* bixbyite In$_{2}$O$_{3}$ (Ia$\bar{3}$, no. 206), V$_{O}$, +1 charge state, S = 1/2, symmetry close to C1: DFT-HSE06 (remark: probably depends on the cell's size) net unpaired spin on all indium atoms combined 0.50 electrons, net unpaired spin on all oxygen atoms combined 0.50 electrons